Simulation summary

LAK run on Co2 Ni1 Ru1 Si8 (R3m) finished: density of states within about 0.4 eV of the Fermi energy = 0.295 states/eV per atom
DFT (PBE) run on Y2GeSiO7 (Cm), +1.5% uniaxial strain along [001] finished: strain energy = 0.987 meV atom⁻¹, uniaxial stress (tension positive) = 1.668 GPa
SevenNet-l3i5 (machine-learned potential) run on C1 Li6 Se1 (R-3m) finished: atomic volume = 12 Å³ per atom
DFT (PBEsol) run on Ga3 Re1 (P42/mnm) finished: D_calc = 8.959 g/cm³, average nearest-neighbour interatomic distance = 2.495 Å, length of lattice vector a = 6.467 Å, c-axis length = 7.009 Å, average nearest-neighbor distance at the 8-coordinate Re site = 2.562 Å
PET-OMAD-S (machine-learned potential) run on C1 N1 Nb1 Ta1 (P3m1), biaxially strained by +2.4% in the (0001) plane (remark: doubtful: it relaxed to a cell whose proportions differ from the given one's by over 8%) finished: atomic volume = 14 Å³ per atom
PW91 run on Al1 Ir1 Rh2 (P4/mmm) finished: average vF = 3.718 10⁵ m/s
PET-OMat-S (machine-learned potential) run on Hg3 Sb1 (Pmmm), P = 8 GPa (remark: doubtful: it relaxed to a cell whose proportions differ from the given one's by over 8%) finished: atomic volume = 23 Å³ per atom
DFT (PBEsol) run on Bi2 La1 Li1 (P4/nmm), ε_[110] = +0.75%, uniaxial finished: uniaxial stress (tension positive) = 0.388 GPa